We ran r2SCAN meta-GGA on the P_N defect in β-trisilicon tetranitride (P63/m) (on the N site with 3 Si neighbours at a mean 1.73 Å, net spin 1 μB at charge +1 and 0 μB at charge 0, in a metastable form at charge 0) (remark: one charge is never the lowest (negative U); such barriers missed their lab check, and real ones can be far lower) and found that its classical e⁻ capture barrier (CCD curve crossing, q_initial = +1) is 2.29 eV, its hole capture barrier Eb (classical, CCD, initial charge state q = 0) is 0.24 eV and its Marcus barrier for hole capture in charge state 0 is 0.17 eV.
We ran HSE06 hybrid DFT on the (F_O–V_O) defect complex in monoclinic hafnium(IV) oxide (P21/c) (on the O site with 3 Hf neighbours at a mean 2.08 Å and the O site with 3 Hf neighbours at a mean 2.08 Å, net spin 1 μB at charge +2 and 0 μB at charge +1, in a metastable form at charge +1) (remark: the pair isn't bound at some charges; such barriers missed their lab check, and real ones can be far lower) and found that its classical e⁻ capture barrier (CCD curve crossing, q_initial = +2) is 0.17 eV and its Marcus barrier for electron capture in charge state +2 is 0.12 eV.
We ran HSE06 hybrid DFT on the (V_O–V_Si) defect complex in quartz (silicon(IV) oxide) (P3221) (net spin 1 μB at charge -1 and 0 μB at charge -2) (remark: it has rearranged away from the named sites; the carrier changes its orbital on the way; from an extrapolated curve; such barriers missed their lab check, and real ones can be far lower) and found that its hole capture barrier Eb (classical, CCD, initial charge state q = -2) is 1.29 eV.
When the V_O defect in alpha-aluminum(III) oxide (R-3c) (net spin 1 μB at charge -1 and 0 μB at charge -2) is calculated with HSE06 hybrid DFT (remark: one charge is never the lowest (negative U); such barriers missed their lab check, and real ones can be far lower), the classical e⁻ capture barrier (CCD curve crossing, q_initial = -1) is 0.24 eV and the Marcus barrier for electron capture in charge state -1 is 0.22 eV.
When the Ni_Ga defect in gallium mononitride (net spin 3 μB at charge 0 and 2 μB at charge -1) is calculated with HISS (remark: from an extrapolated curve; such barriers missed their lab check, and real ones can be far lower), the classical e⁻ capture barrier (CCD curve crossing, q_initial = 0) is 1.31 eV and the hole capture barrier Eb (classical, CCD, initial charge state q = -1) is 0.52 eV.
When the Os_Zr defect in monoclinic zirconium(IV) oxide (P21/c) (net spin 3 μB at charge +1 and 2 μB at charge 0) is calculated with DD-r²SCAN (remark: the host also self-traps holes; such barriers missed their lab check, and real ones can be far lower), the hole capture barrier Eb (classical, CCD, initial charge state q = 0) is 1.67 eV and the Marcus barrier for hole capture in charge state 0 is 1.46 eV.
We ran DD-r²SCAN on the V_O defect in monoclinic indium gallium zinc oxide (P2/m) (with its cations ordered, on the O site with 1 Ga + 3 In neighbours at a mean 2.15 Å, net spin 0 μB at charge +2 and 1 μB at charge +1, in a metastable form at charge +1) (remark: one charge is never the lowest (negative U); such barriers missed their lab check, and real ones can be far lower) and found that its hole capture barrier Eb (classical, CCD, initial charge state q = +1) is 1.40 eV.
When Cu on Si's site in 4H-SiC (P63mc) (on the hexagonal site of Si, net spin 2 μB at charge -1 and 1 μB at charge -2) is calculated with HISS (remark: from an extrapolated curve; such barriers missed their lab check, and real ones can be far lower), the classical e⁻ capture barrier (CCD curve crossing, q_initial = -1) is 1.33 eV.
When the H_i defect in indium monophosphide (net spin 1 μB at charge 0 and 0 μB at charge -1, in a metastable form at charge 0) is calculated with r2SCAN meta-GGA (remark: one charge is never the lowest (negative U); from an extrapolated curve; such barriers missed their lab check, and real ones can be far lower), the classical e⁻ capture barrier (CCD curve crossing, q_initial = 0) is 0.00 eV, the Marcus barrier for electron capture in charge state 0 is 0.02 eV, the hole capture barrier Eb (classical, CCD, initial charge state q = -1) is 0.00 eV and the Marcus barrier for hole capture in charge state -1 is 0.02 eV.
When Fe on Ga's site in beta-Ga2O3 (C2/m) (on the Ga site with 6 O neighbours at a mean 2.00 Å, net spin 5 μB at charge 0 and 4 μB at charge -1) is calculated with r2SCAN meta-GGA (remark: one charge would lose its carrier to a band; this level is far from its measurements; such barriers missed their lab check, and real ones can be far lower), the classical e⁻ capture barrier (CCD curve crossing, q_initial = 0) is 0.24 eV.
We ran r2SCAN meta-GGA on the Ge_i defect in elemental silicon (net spin 0 μB at charge 0 and 1 μB at charge -1) (remark: one charge would lose its carrier to a band; such barriers missed their lab check, and real ones can be far lower) and found that its classical e⁻ capture barrier (CCD curve crossing, q_initial = 0) is 0.05 eV and its Marcus barrier for electron capture in charge state 0 is 0.05 eV.
We ran HISS on Au on Ga's site in zinc-blende GaP (F-43m) (net spin 2 μB at charge 0 and 1 μB at charge -1) (remark: the spin is unsure; from an extrapolated curve; such barriers missed their lab check, and real ones can be far lower) and found that its hole capture barrier Eb (classical, CCD, initial charge state q = -1) is 0.42 eV.
When the P_O defect in bixbyite diindium trioxide (Ia-3) (net spin 1 μB at charge +4 and 0 μB at charge +3) is calculated with DD-r²SCAN (remark: it has rearranged away from the named sites; one charge is never the lowest (negative U); one vibration describes it poorly; the host also self-traps holes; such barriers missed their lab check, and real ones can be far lower), the hole capture barrier Eb (classical, CCD, initial charge state q = +3) is 0.27 eV and the Marcus barrier for hole capture in charge state +3 is 0.19 eV.